Simulation summary

formula & symmetry & theory & DOS within ~0.4 eV of E_F [states/eV per atom] \\
\hline
ordered Sn₀.₈₇₅Si₀.₁₂₅ & P4̄3m & revPBE & 0.065 \\